crystal	symmetry	functional	remark	enthalpy of formation [eV atom⁻¹]	measured
LaAgOSe	P4/nmm	r2SCAN meta-GGA	-	-2.22	-
Ti3Cu2Ga	P4/mmm	vdW-DF3-opt1	doubtful: it includes the strain energy of another functional's geometry	-0.23	-
Ge2O3	R-3	DFT-LDA	doubtful: it includes the strain energy of another functional's geometry	-1.76	-
SrGe2I6	C2/m	vdW-DF2	doubtful: it includes the strain energy of another functional's geometry	-1.09	-
Pt2Co3NiCu2Ru8	I4mm	r2SCAN meta-GGA	doubtful: the cell isn't fully relaxed	0.22	-
CuAgZnSiSe2Te2	C2	HSE06 hybrid DFT	-	-0.37	-
Zr2TiMoSe8	C2/m	r2SCAN meta-GGA	doubtful: it includes the strain energy of another functional's geometry	-1.17	-
CuPdAu10	C2/m	mBEEF	doubtful: it includes the strain energy of another functional's geometry	-0.05	-
InGa2BNP3	P1	GGA-PBEsol	-	-0.21	-
LaCoC	P21/c	DFT-LDA	doubtful: it includes the strain energy of another functional's geometry	-0.19	-
alpha-PbO2	-	r2SCAN+rVV10	-	-1.03	formation enthalpy -63.2 kcal/mol (α, 298 K)
Ti4CO3	Pm-3m	WC	doubtful: it includes the strain energy of another functional's geometry	-2.13	-